First-principles data

TASK on r2SCAN geometries gives heavily doped BP (F-43m) with 1.56% substitution of B by Mg ([Mg] = 6.7×10²⁰ cm⁻³) (non-SOC calculation, ordered array of neutral impurities, host at its undoped r2SCAN lattice constants) (remark: not checked against measurements; its carriers are neither clearly free nor bound; the valence band edge is ill-defined) a doping shift ΔEv of the lowest-energy component of the split VB edge of -0.515 eV, a spectral weight of the lowest sublevel of the split valence band edge of 27 %, an Ev(doped) − Ev(undoped) for the second-lowest sublevel of the split edge of 0.249 eV and a spectral weight in the next-to-lowest level arising from valence band edge splitting of 70 %.
harmonic transition-state theory on r2SCAN+rVV10//rev-vdW-DF2 gives fluorine transfer from adsorbed SiFN(CH3)2 to the Si-terminated HfSi(210) surface (b < c < a setting) to form adsorbed SiN(CH3)2 (remark: the same calculation in rev-vdW-DF2 missed its lab check on barriers) a decadic logarithm of the forward rate coefficient in s⁻¹ at 200 °C of 5.4, a decadic logarithm of the forward rate coefficient in s⁻¹ at 300 °C of 6.7, a decadic logarithm of the forward rate coefficient in s⁻¹ at 400 °C of 7.7 and a log10 of the reverse rate constant in s⁻¹ at 300 °C, per site at unit coverages of 6.1.
r2SCAN with semicore states gives an O atom (bonded to 1 In and 2 Ga at 1.82 to 2.15 Å) in amorphous In-Ga oxide (In:Ga = 1:5) (defect-free, quenched sample 4) (remark: such values missed their lab check; a learned potential made the glass) a ¹⁷O C_Q of 6.12 MHz.
r2SCAN+rVV10 gives a surface Zr atom (bonded to 6 O, and to C of the adsorbate; 0.9 Å below the adsorbate-free surface's top heavy atom) beside intact adsorbed ZnEt2 on clean (-111)-oriented monoclinic ZrO2 surface (surface coverage 0.75 nm⁻²) a shortest Zr–O bond length of 2.03 Å, a longest Zr–O bond of 2.36 Å and a Zr–C bond length to the adsorbate of 2.82 Å.
r²SCAN gives a Zn atom (with a share of the trapped electrons; neighbours O at 1.93, 1.98 and 2.08 Å; nearest metal Zn at 2.43 Å; 1.8 Å from the defect) at an O vacancy (charge 0; the missing O was bonded to 1 Ga and 3 Zn; nearest metals Zn at 1.4 Å, Zn at 1.8 Å, Zn at 1.8 Å, Ga at 3.2 Å and Zn at 3.2 Å) in amorphous Ga-Zn oxide (Ga:Zn = 1:2) (remark: such values missed their lab check; a learned potential made the glass; includes a lasting rearrangement of the glass) a C_Q (e²qQ/h) of ⁶⁷Zn of 22.1 MHz and an asymmetry parameter of the nuclear quadrupole interaction of 0.74.
r²SCAN gives an ordered alloy with S on 1 of 16 Cu sites in Cu [Fm-3m] (neutral Cu15S cell of symmetry Im-3m, in tension along [110], other stresses relaxed) a σ_true (tension, ε = 10%) of 4.07 GPa.
r2SCAN+rVV10 gives one vanadium atom on an unsupported 1T-phase HfSe2 monolayer with one selenium vacancy on the upper side (at the energy maximum along the penetration reaction coordinate) (remark: the spin state depends on the k-mesh) a Hirshfeld atomic spin moment, V of 2.25 μB and a net spin moment of 3 μB.
r2SCAN with half a core hole predicts that an O atom (neighbours Ga at 1.82 Å (which has 4 O), Zn at 1.95 Å (4 O), In at 2.09 Å (3 O); 2.6 Å from the defect) at an O vacancy (charge 0; the missing O was bonded to 1 In and 3 Zn; nearest metals In at 1.4 Å, Zn at 1.7 Å, Zn at 2.1 Å, Zn at 2.4 Å and Ga at 3.7 Å) in amorphous InGaZnO4 quenched at 270 K/ps (remark: such values missed their lab check; a learned potential made the glass) has a change in oxygen K-edge X-ray absorption onset energy from that of the same atom without the defect of -0.08 eV and a defect-induced shift of the same atom's O K-edge absorption centroid of -0.06 eV.
RPBE//rev-vdW-DF2 gives AlH3(N(CH3)3) adsorbed on Mo(110) precovered with 2.3 acac per nm² (1.75 nm² cell, acac: acetylacetonate) (remark: the same calculation in rev-vdW-DF2 missed its lab check on clean surfaces; it may split as it lands; an adsorbed state may be short-lived; the layer has a lower arrangement that the search missed; the clean surface's cell may differ in width) a shift in adsorption energy vs. the clean surface (positive if weaker) of 1.32 eV.
DD-r2SCAN gives Ti on Hf's site next to a vacancy of O in HfSiO4 [I41/amd] (in its lowest form at each charge) (remark: the supercell may bias an open shell's anisotropy; not checked against measurements) a lowest of the three principal elastic dipole components, charge +1, Fermi level pinned to the VBM (positive = lattice dilation) of -9.4 eV, an elastic dipole tensor, middle principal component, q = +1, EF at VBM, positive if the defect expands the lattice of 0.0 eV and a maximum eigenvalue of the elastic dipole tensor Pij for q = +1 and EF = E_VBM (positive = expansive) of 8.4 eV.
LC-ωPBE predicts that a Ge dangling bond (backed by two Si and one Ge) near the interface of SiO2 on relaxed Si0.5Ge0.5(001) (0.5 Å into the Si0.5Ge0.5 from interface 2, total charge 0, reaction: Ge• + HCl → Ge-Cl + H) (remark: one path at one site in one model; the released atom ends up bonded, not free; not checked against measurements) has a reaction energy, ΔE of -0.58 eV.
r²SCAN gives Sc migration by the vacancy mechanism in RuAl [Pm-3m] (on Al's site, paired with a vacancy of Al) (remark: not checked against measurements; a structure wasn't relaxed in its final electronic state; an upper bound; activation energies built on it missed their lab check) an activation energy for migration in three dimensions of 3.52 eV and an energy of the highest solute–vacancy exchange transition state above the lowest-energy solute–vacancy pair of 3.14 eV.
optB88-vdW//rev-vdW-DF2 gives the reaction CuCl* → Cu* + Cl* on Al-terminated θ-CuAl2(001) precovered with 19.2 H per nm² (1.46 nm² of surface per periodic cell) (remark: this method puts whole depositions too far uphill; the surface itself rearranges) a reaction energy E_rxn, non-interacting separate adsorbates of 0.02 eV.
LC-ωPBE-D3(BJ)/SMD//B3LYP-D4 with no outer waters and a literature proton hydration energy gives the dissociation step [Cu(NO3)(H2O)5]⁺ = [Cu(NO3)(OH)(H2O)4] + H⁺ (aqueous) (ligand, in any protonation state: nitrate) (remark: the same calculation in ωB97M-V/SMD missed its lab check; the method's mean absolute error on like measurements is 4.1 log units) a pK_a at 25 °C of 7.7.
r²SCAN gives Ge on In's site next to Mg on In's site in bixbyite In2O3 [Ia-3] (charge 0, on the In site with 6 O at 2.18 Å and the In site with 6 O at 2.13 to 2.23 Å, atom: Ge with 6 O at 1.91 to 2.00 Å, part of the defect) a net Bader charge on Ge in the ground state of 2.45 e.
ωB97M-V//ωB97X-D3(BJ) predicts that the gas-phase ligand exchange Ru(CH3)Cp(CO)2 + Zn(C2H5)2 → Ru(C2H5)Cp(CO)2 + Zn(C2H5)(CH3) (remark: not checked against measurements) has a 298 K reaction enthalpy of -16.7 kJ/mol, a ΔrG(100 °C, 1 bar) of -17.4 kJ/mol, a ΔrG(200 °C, 1 bar) of -17.6 kJ/mol, a ΔrG(300 °C, 1 bar) of -17.7 kJ/mol and a ΔrG(400 °C, 1 bar) of -17.9 kJ/mol.